Crystal, System, Functional, Remark, Mean bond length of NH3 bound to 1 cation (at the surface) [Å], Mean Bader charge of NH3 bound to 1 cation (at the surface) [e], Mean bond length of O bound to 2 cations (at the surface) [Å], Mean Bader charge of O bound to 2 cations (at the surface) [e], Mean bond length of O bound to 4 cations (at the surface) [Å], Mean Bader charge of O bound to 4 cations (at the surface) [e]
a free-standing (100) film of 6 cation layers cut from antipolar orthorhombic (Pbca) Hf0.5Zr0.5O2, "indexed on a 10.0 × 5.2 × 5.1 Å cell, Hf and Zr in alternate planes, with 2 NH3 taken up on each face per 27 Å² cell", r²SCAN+rVV10, not checked against measurements, 2.35, 0.04, 2.05, -1.30, 2.21, -1.35